Simulation summary

Calculations on a (001) slab of Sc3Mn18Sn19 (space group C2/m) with PET-MAD, on structures that it relaxed and DFT didn't (remark: on the second side of (001), next to Mn and Sn) yield a machine-learned force field (MLFF) energy of side-by-side H2 dissociation products at MLFF-optimized geometries of -0.94 eV.

Calculations on the (100) surface of AgCu2O4 (space group C2/m) with PET-MAD, on structures that it relaxed and DFT didn't (remark: on (100), next to O) yield a machine-learned force field (MLFF) energy of side-by-side H2 dissociation products at MLFF-optimized geometries of -1.94 eV.